r2SCAN on HSE06 geometries predicts that a complex of a silver atom occupying a zinc lattice site and interstitial hydrogen (Ag_Zn–H_i) in zincite (zinc oxide) (charge +1, spin 1/2, about Cs symmetry, nucleus: Ag with 3 O at 2.02 to 2.17 Å and 1 H at 2.05 Å, part of the defect and with the most spin) (remark: sensitive to the k-mesh) has a local spin population from Voronoi analysis of 0.328 electrons.
r2SCAN on HSE06 geometries predicts that an indium antisite on the phosphorus site (In_P) in zinc-blende indium phosphide (charge +3, spin 1/2, about Cs symmetry, nucleus: In with 3 In at 2.87 to 3.06 Å and 2 P at 3.00 to 3.30 Å, part of the defect and with the most spin) (remark: this charge is never the stable one) has a local spin population from Voronoi analysis of 0.257 electrons.
PBEsol on HSE06 geometries gives a complex of a nitrogen atom occupying an oxygen lattice site and a strontium atom occupying a hafnium lattice site (N_O–Sr_Hf) in ordered Hf0.5Zr0.5O2 (Pc) (polar orthorhombic phase, Hf and Zr in alternate (001) planes, charge 0, spin 1/2, on the O site with 2 Hf and 1 Zr at a mean 2.11 Å, about C1 symmetry, nucleus: Hf with 7 O at 1.99 to 2.64 Å and 1 N at 2.17 Å, 2.17 Å from the atom with the most spin) a local spin population from Voronoi analysis of -0.001 electrons.
HSE06 predicts that a complex of an indium atom occupying a hafnium lattice site and interstitial lithium (In_Hf–Li_i) in m-hafnium oxide (charge -1, spin 1/2, about C1 symmetry, nucleus: Hf with 7 O at 2.08 to 2.24 Å, 3.23 Å from the atom with the most spin) (remark: this charge is never the stable one) has a local spin population from Voronoi analysis of 0.148 electrons, an atomic s spin population ρs (PAW sphere) of 0.001 electrons, a l = 1 component of the spin population in the atom's PAW sphere of 0.002 electrons and a d-projected spin magnetization within the atom's PAW sphere of 0.124 electrons.
r2SCAN on HSE06 geometries gives Al on Y's site next to Al on Y's site in cubic Y2O3 (Ia-3) (charge -1, spin 1/2, on the Y site with 6 O at a mean 2.28 Å and the Y site with 6 O at a mean 2.28 Å, about C1 symmetry, nucleus: Y with 6 O at 2.21 to 2.41 Å, with the most spin) a local spin population from Voronoi analysis of 0.194 electrons.
r2SCAN on HSE06 geometries predicts that Mn on Si's site in Si2N2O (Cmc21) (charge +1, spin 1, about C1 symmetry, nucleus: Si with 1 O at 1.61 Å and 3 N at 1.71 to 1.77 Å, 3.07 Å from the atom with the most spin, mean of 2 alike) has a local spin population from Voronoi analysis of 0.010 electrons.
HSE06 gives a complex of an arsenic atom occupying a silicon lattice site and a gallium atom occupying a silicon lattice site (As_Si–Ga_Si) in alpha-quartz silica (P3221) (charge -1, spin 1/2, about C1 symmetry, nucleus: Si with 4 O at 1.60 to 1.63 Å, 2.96 Å from the atom with the most spin) (remark: this charge is never the stable one) a local spin population from Voronoi analysis of 0.000 electrons, an atomic s spin population ρs (PAW sphere) of -0.001 electrons, a l = 1 component of the spin population in the atom's PAW sphere of -0.002 electrons and a d-projected spin magnetization within the atom's PAW sphere of 0.001 electrons.
HSE06 predicts that a lithium atom occupying a gallium lattice site (Li_Ga) in zinc-blende gallium phosphide (F-43m) (charge -1, spin 1/2, about C3v symmetry, nucleus: Ga with 4 P at 2.31 to 2.38 Å, 4.6 Å from the atom with the most spin, mean of 6 alike) has a local spin population from Voronoi analysis of -0.001 electrons.